First-principles data

BSE on r2SCAN predicts that Al1 F6 Li1 Rb2 (R-3m) has a Li K-edge XLD of 5.5 Mb and a Bethe-Salpeter exciton binding energy E_b of the first Li 1s absorption peak of 1.3 eV.
BSE on r2SCAN gives Al1 H6 Li1 Rb2 (Fm-3m) a Li K-edge XLD of 0.000 Mb and a Bethe-Salpeter exciton binding energy E_b of the first Li 1s absorption peak of 0.6 eV.